Simulation summary

1. bare (110)-oriented tungsten surface, O atom (in C5H7O2; bonded to C, and to 2 W of the surface) of the adsorbed product of the step Cu(acac)2 → Cu(acac)* + acac*, at a coverage of 0.88/nm²: PBEsol ΔSCF on r2SCAN+rVV10 geometries (remark: not checked against measurements; the product may have lower forms) shift in O 1s core ionisation energy (binding energy plus adsorbate-free surface work function) relative to oxygen attached to 2 H in H<sub>2</sub>O gas -3.13 eV
2. bare (111)-oriented platinum surface, surface Pt atom (bonded to 9 Pt, and to N of the adsorbate; 0.1 Å above the adsorbate-free surface's top heavy atom) beside intact adsorbed NH3, at a coverage of 0.94/nm²: RPBE ΔSCF on r2SCAN+rVV10 geometries Pt 4f7/2 core-level binding energy (CLBE, Fermi-level reference, aligned to one measured peak) 71.36 eV, Pt 4f7/2 core-level shift with respect to the substrate line 0.30 eV
3. Ru on the Sc site at the coincidence interface between Al<sub>3</sub>Sc(111) and Ta-terminated TaN(0001) in the WC structure, one solute per 0.87 nm² of interface, lattice-matched at 1:4 surface cells with a 0° twist, mismatch strain of -1.6% and -1.6% taken up by TaN: DFT (PBEsol) (remark: the same calculation in r2SCAN missed its lab check; an idealized interface, with no sites tried inside the TaN; the conductor would break within itself first) change in Griffith work of interfacial separation per solute atom (Rice-Wang, negative if embrittling), solute on the TaN fracture surface 1.99 eV
4. fluorine-terminated rutile SnO<sub>2</sub>(110) at 9.3 F nm⁻², top Sn atom (originally bonded to 5 O and 1 F) carrying 2 acnac (the surface has 2 F fewer; acnac = 4-iminopent-2-en-2-olate), in-plane supercell area: 1.29 nm2: r2SCAN+rVV10 (remark: a state may be metastable; crowded by its periodic images; sensitive to the slab's thickness) q<sub>Bader</sub>(Sn) 2.50 e, Σq_Bader over the ligands -0.86 e, Sn atom outward displacement 1.77 angstrom, shortest tin–surface bond length 2.06 angstrom, CN of Sn to the surface (remaining bonds, excluding ligands) 3
5. amorphous Ga2O3, H atom (neighbours Ga at 1.55 Å (which has 5 O); nearest O at 2.29 and 2.46 Å) at interstitial H (charge -1; as H on metal; nearest metals Ga at 1.6 Å, Ga at 2.8 Å, Ga at 2.9 Å, Ga at 3.0 Å and Ga at 3.2 Å): r2SCAN meta-GGA (remark: such values missed their lab check, which had only other elements; a learned potential made the glass; usually not the lowest form at this charge) ²H quadrupole coupling constant C_Q 0.075 MHz, electric-field-gradient (EFG) asymmetry η 0.08
6. bare (0001)-oriented cobalt surface, surface Co atom (bonded to H and 9 Co; level with the adsorbate-free surface's top heavy atom; one of 2 alike) beside reacted SiH3Cl (split into ClH2Si (on Co) and H (on Co)), at a coverage of 1.19/nm²: r2SCAN ΔSCF on r2SCAN+rVV10 geometries (remark: its lab check passed, but had no case like this; other products may be lower; about the mean of a spin-split line) Co 2p3/2 core-level shift with respect to the substrate line -0.03 eV, initial-state part of BE(Co 2p3/2) − BE(substrate Co 2p3/2) -0.05 eV, Co 2p3/2 final-state shift vs. the substrate line 0.02 eV
7. α-quartz SiO2(10-10) with 7.6 vicinal silanols per nm², ordered monolayer of the silanetriol C4H12O3Si (O-H* + R-Si(OH)3 → O-Si(OH)2R* + H2O, R = butyl), 3.82 molecules per nm², 1 per cell: rev-vdW-DF2 (remark: this kind of calculation missed its lab check; such tilts were far too large; the silanes aren't cross-linked) θ<sub>tilt</sub> of the chains (vs surface normal) 49 degrees
8. CH adsorbed on Al-terminated Ni2Al3(10-11): r2SCAN+rVV10//rev-vdW-DF2 (remark: the same calculation in rev-vdW-DF2 missed its lab check) reaction energy of formation from gaseous CH<sub>4</sub> and gaseous H<sub>2</sub> 0.00 eV
9. amorphous Al2O3 on amorphous InGaZn4O7, Zn atom (bonded to 3 O at 1.95 to 2.15 Å and 1 C at 2.13 Å; bonded to the added C; 2.0 Å into the amorphous InGaZn4O7 from the interface) at C on O's site with added H (charge 0; spin moment 1 μB; 1.4 Å into the amorphous InGaZn4O7 from the interface) in a stack: PBEsol ΔSCF on HSE06 geometries (remark: atoms' shifts narrowly missed their lab check; one small model of the interface; the mean of any spin-split line; includes a wider rearrangement of the stack; atoms move off their sites) Zn 2p core-level shift relative to the same atom in the defect-free structure 0.10 eV
10. hexagonal Ta<sub>5</sub>N<sub>6</sub> (P6<sub>3</sub>/mcm), fluorine at an interstitial site (F<sub>i</sub>), ground-state configuration, F adjacent to 6 N and 2 Ta, F<sub>2</sub> gas as the F reservoir: r2SCAN meta-GGA (remark: not checked against measurements; the real crystal is probably full of vacancies, unlike this ideal one) heat of solution without zero-point correction -0.33 eV, ZPE-corrected solution energy -0.29 eV
11. amorphous mixed oxide of indium, gallium and zinc in the atomic proportions 1:1:2, O atom (bonded to 2 In and 1 Ga; 3.33 Å from the defect) at interstitial H (charge -1; as H on metal; nearest metals Zn at 1.7 Å, Zn at 1.8 Å, Zn at 2.8 Å, Zn at 3.0 Å and In at 3.0 Å): HSE06 on r2SCAN geometries (remark: such values missed their lab check; a learned potential made the glass; usually not the lowest form at this charge) C_Q(¹⁷O) 4.64 MHz
12. amorphous oxide of In and Zn in the atomic ratio 1:2, H on metal at an O vacancy holding one H (charge +1): HSE06 on r2SCAN geometries (remark: such values missed their lab check, which had only other elements; a learned potential made the glass; some sites include a lasting rearrangement of the glass) ²H NQCC magnitude abs(C_Q), averaged over the 6 sites where it is bonded to 2 Zn 0.056 MHz, ²H NQCC magnitude abs(C_Q), averaged over the 3 sites where it is bonded to 3 Zn 0.044 MHz
13. aqueous oxidation of the Si-Si bond of Si(OSiH3)(SiH3)(OH)-SiH3 (a cluster model of silicon with oxygen) by peracetic acid, microsolvated by 3 additional H2O, c(etchant) = 1 mol/L, oxidation in multiple steps: ωB97M-V/SMD//B3LYP-D4 (remark: this method missed its lab check; the change with temperature is unreliable) log10 of the pseudo-first-order Eyring rate constant per bond in s⁻¹ at 80 °C and 1 mol/L etchant -0.6
14. Si, gold–boron complex (Au<sub>Si</sub>–B<sub>Si</sub>), ground-state configuration in each charge state: HSE06 hybrid DFT (remark: the spin is unsure; the pair may not be bound) change in defect formation energy at -1.5% volumetric strain under hydrostatic deformation, charge state -1, Fermi level at the VBM -128 meV, change in defect formation energy at +1.5% volumetric strain under hydrostatic deformation, charge state -1, Fermi level at the VBM 120 meV, ΔE<sub>f</sub> at +2% biaxial strain in the (001) plane, lowest-energy defect orientation, q = -1, E<sub>F</sub> = E<sub>VBM</sub> 13 meV, ΔE<sub>form</sub> (-1% strain, uniaxial stress ∥ [110], q = -1, E<sub>F</sub> at VBM, most stable orientation) -134 meV, ΔE<sub>form</sub> (+1% strain, uniaxial stress ∥ [110], q = -1, E<sub>F</sub> at VBM, most stable orientation) -3 meV
15. a 4-atom In cluster on Ir(111), lowest flat-lying form: r2SCAN+rVV10 shortest intracluster In–In distance 3.08 angstrom, d<sub>min</sub>(Ir_surf) 2.71 angstrom, net Bader charge of the cluster 1.77 e, Hirshfeld-partitioned net spin moment on the supported cluster 0.0 Bohr magnetons, adhesion energy from a single-point free-cluster reference at the supported geometry (positive if bound) 10.13 eV
16. F-terminated m-ZrO<sub>2</sub>(-111) (18.0 F nm⁻²), reaction Zr* + NMe3(g) → Zr(NMe3)* at a top Zr atom (originally bonded to 6 F; already out on the surface, 6.4 Å from its lattice site), after surface restructuring, in a cell of 1.33 nm²: ωB97M-V//r2SCAN+rVV10 (remark: not checked against measurements; the surface has many rebuilt forms, and lower ones may exist; the surface is metastable, as it has a lower form) reaction energy of ligand uptake -1.94 eV
17. hydroxylated monoclinic ZrO<sub>2</sub>(-111) (bridging OH density 4.5 nm⁻²), band of the Zr-O stretch of O bonded to Mo and three Zr (mixed with the Mo-O stretch of O bonded to Mo and three Zr; Zr-O stretch of O bonded to Mo and Zr; one mode per cell) at the reacting site after the step O-H* + MoO2Cl2 → O-MoO2Cl* + HCl, slab model with a cell area of 1.3 nm²: DFT (PBEsol) (remark: not checked against measurements; the product may have lower forms; less sure, as it couples to atoms that were held; rough, from few k-points) IR intensity per cell summed over both in-plane directions 85 km/mol
18. Si dangling bond plus H, back-bonded to two Si and one O, near the interface of a Hf<sub>0.5</sub>Zr<sub>0.5</sub>O<sub>2</sub>/SiO<sub>2</sub> stack on Si(001), depth 0.5 Å in the Si, lower (001) face against SiO<sub>2</sub>, interface 4: HSE06 hybrid DFT (remark: one site in one model; a lower structure may be missing; this method missed its lab check) E<sub>bind</sub> of H (isolated-atom reference, positive = stable against loss of the atom), same charge 0 with and without the atom 3.64 eV, energy required to remove H as a free atom with E<sub>F</sub> at the top of the Si valence band 3.39 eV, binding energy E<sub>b</sub> with respect to a free H atom (E<sub>F</sub> at Si mid-gap, E<sub>b</sub> > 0 if bound) 3.64 eV, binding energy relative to an isolated H atom with the Fermi level at the Si conduction band minimum (positive = bound) 3.61 eV
19. amorphous mixed oxide of indium, gallium and zinc in the atomic proportions 10:1:1, O atom (bonded to 3 In; 1.92 Å from the defect) at two interstitial H from a split H2 (charge 0; as one H on metal and a hydroxyl; the metals nearest to either H are In at 1.9 Å, In at 2.0 Å, In at 2.5 Å, In at 2.6 Å and In at 2.7 Å): r2SCAN meta-GGA (remark: such values missed their lab check; a learned potential made the glass; the sign means little, as η is near 1) C_Q(¹⁷O) -4.04 MHz, electric-field-gradient (EFG) asymmetry η 0.93
20. amorphous mixed oxide of indium, gallium and zinc in the atomic proportions 1:4:1, O atom (bonded to 2 In and 1 Ga; 3.24 Å from the defect) at interstitial H (charge -1; as H on metal; nearest metals Ga at 1.7 Å, Ga at 1.8 Å, Ga at 2.6 Å, Zn at 2.7 Å and In at 3.1 Å): LAK on r2SCAN geometries (remark: such values missed their lab check; a learned potential made the glass; usually not the lowest form at this charge; the sign means little, as η is near 1) C_Q(¹⁷O) -5.21 MHz
21. amorphous oxide of Ga and Zn in the atomic ratio 1:1, O atom (neighbours Ga at 1.90 Å (which has 4 O), Zn at 2.01 Å (4 O), Zn at 2.07 Å (4 O), Ga at 2.11 Å (5 O)), pristine, quenched model 2, 1 eV broadening, energies calibrated against the measured ZnO peak: r2SCAN with half a core hole (remark: such values missed their lab check; a learned potential made the glass) rising-edge energy at 0.25 Mb in the O K-edge absorption spectrum 532.60 eV, center of mass of the O K-edge XAS spectrum between 528 and 548 eV 538.91 eV, location of the 1st of 2 maxima in the O K-edge absorption cross-section 534.8 eV, O K-edge absorption peak energy (2nd of 2 peaks) 537.6 eV
22. monoclinic BiSbTe<sub>3</sub> (P2/m), substitutional yttrium impurity at the antimony site (Y<sub>Sb</sub>), ordered phase of the alloy: HSE06 hybrid DFT (remark: this method missed its lab check) only stable charge state 0.00 e
23. GaSb, substitutional yttrium impurity at the gallium site (Y<sub>Ga</sub>), 1×10²⁰ cm⁻³ neutral defects, yttrium relaxed off-site into a vacancy–interstitial-like configuration: r2SCAN + T-matrix and Boltzmann transport (remark: this method missed its lab check) drop in κ<sub>lat</sub> at room temperature 70 %, thermal resistivity increment ΔW (300 K) 65 m K/kW
24. HfO<sub>2</sub>(-111) (monoclinic, hydroxylated, 2.3 terminal OH nm⁻² + 2.3 bridging OH nm⁻²), C atom (in C11H19O2; bonded to 3 H and C; one of 6 alike) of reacted 2,2,6,6-tetramethyl-3,5-heptanedione (enol) (split into C11H19O2 (on Hf) and H (on O)), at a coverage of 0.57/nm²: HSE06 ΔSCF on r2SCAN+rVV10 geometries (remark: its lab check passed, but had no case like this; other products may be lower) C 1s BE (vs. E<sub>vac</sub> of the adsorbate-free surface, one-point calibration to experiment) 289.95 eV